Computed values

CaZnCu4 (Cmmm); vdW-DF-cx; formation energy -0.15 eV per atom